Computed values

compound; symmetry; system; method; remark; result
Li2SrGeTe4; I-42m; -; r²SCAN+rVV10; -; "ρ 4.72 g cm⁻³; energy above the lowest-energy combination of other phases 6 meV/atom; atomization energy per atom 3.37 eV per atom"
Ba3Al2N4; No. 52; H interstitial defect; r²SCAN+rVV10, against HSE06's band edges; -; "energy separation between the deepest defect level and the nearest band edge 0.72 eV; defect donor level below the conduction band edge 0.72 eV; acceptor CTL w.r.t. VBM 1.92 eV; formation energy of interstitial H⁺ with the Fermi level at the valence band maximum -0.78 eV"
AgZnGaS3; Cm; -; HSE06 hybrid DFT; -; computed bandgap energy 1.9 eV
Pd6Ag3Sb; No. 11; -; r2SCAN meta-GGA; -; "ρ 11.05 g cm⁻³; energy above the lowest-energy combination of other phases 19 meV/atom; atomization energy per atom 3.77 eV per atom; D(E_F) 0.32 per eV per atom"
ScTa4C4; P-3m1; -; r2SCAN meta-GGA; -; computed bandgap energy 0.0 eV
Mg7Zn16BiAs16; No. 12; -; B3LYP; -; "ρ 5.28 g cm⁻³; energy above the lowest-energy combination of other phases 89 meV/atom"
AgTaN2; I-42d; -; r2SCAN meta-GGA; without LO-TO splitting; highest Γ-point phonon frequency 950 cm-1
Dy2Be2GeO7; No. 113; -; r2SCAN meta-GGA; 4f moments left out; net magnetic moment μ 0.0 μ_B/atom